compound, space group, case, theory, remark, result
ordered In0.75Al0.25As, No. 215, "Ir substitutional on In, chemically ordered alloy", r2SCAN+rVV10, -, "distance from the Ir atom to its nearest neighbour, As (charge +2) 2.38 Å; displacement of the Ir atom from the lattice site (charge +2) 0.02 Å; distance from the Ir atom to its nearest neighbour, As (charge +1) 2.40 Å; displacement of the Ir atom from the lattice site (charge +1) 0.03 Å"
a-Si3N4 with 4.3 NH2/nm² and 4.3 NH/nm², -, "etch step (*N)3Si(NH2) + HF(g) + NH3(g) → (*N)2SiF(NH2) + *NH + NH3(g) (HF breaking the Si-N back bond, with NH3 as the proton's relay), at the silicon atom originally bound to nitrogen at 1.72, 1.75, 1.77 and 1.77 Å, with the 1.77 Å bond being cleaved, 1.16 nm² slab model", HSE06-D3(BJ)//r2SCAN+rVV10, "r2SCAN+rVV10 missed its lab check on barriers; a higher saddle may lie on the way; its edge-sharing tetrahedra may be unusually reactive; one patch of a glass that a learned potential made; one site of one small amorphous model; the barrier may be largely the molecule's release from another site; the surface is metastable, as it has a lower form", activation barrier (from the adsorbed state) 2.31 eV